Calculated properties

Formula & Case & Method & Remark & Result \\
\hline
freestanding (100)-oriented monoclinic HfO₂ (P21/c) thin film with a thickness of 4 cation layers & pristine surface & r²SCAN+rVV10 & not checked against measurements & interlayer spacing between cation layers 1 and 2 (numbered from the surface, averaged over both faces) 2.184 Å; interlayer spacing between cation layers 2 and 3 (numbered from the surface, averaged over both faces) 2.790 Å \\
free-standing (100) slab of tetragonal (P42/nmc) Hf₀.₅Zr₀.₅O₂ with 8 cation layers & (hkl) in the 3.6 × 3.6 × 5.2 Å cell setting, Hf/Zr ordered in alternate planes, in-plane ε_xx = ε_yy = +3%, no adsorbates & r²SCAN+rVV10 & not checked against measurements; it may have no barrier to the lower form; only metastable & interlayer spacing between cation layers 1 and 2 (numbered from the surface, averaged over both faces) 1.561 Å; interlayer spacing between cation layers 2 and 3 (numbered from the surface, averaged over both faces) 1.799 Å; interlayer spacing between cation layers 3 and 4 (numbered from the surface, averaged over both faces) 1.679 Å; interlayer spacing between cation layers 4 and 5 (numbered from the surface, averaged over both faces) 1.822 Å \\
a free-standing (001) film of 2 cation layers cut from monoclinic (P21/c) ZrO2 & bare & r²SCAN+rVV10 & not checked against measurements; it may have no barrier to the lower form; only metastable & interlayer spacing between cation layers 1 and 2 (numbered from the surface, averaged over both faces) 2.629 Å \\
β-Ga₂O₃ film (C2/m phase, (001) orientation, free-standing, 6 cation layers) & indexed on a 12.2 × 3.0 × 5.8 Å cell, 2×1 cell, with 1 × (O added as a peroxide) on each face per 37 Å² cell & r²SCAN+rVV10 & not checked against measurements & interlayer spacing between cation layers 1 and 2 (numbered from the surface, averaged over both faces) 2.744 Å; interlayer spacing between cation layers 2 and 3 (numbered from the surface, averaged over both faces) 2.931 Å; interlayer spacing between cation layers 3 and 4 (numbered from the surface, averaged over both faces) 2.707 Å \\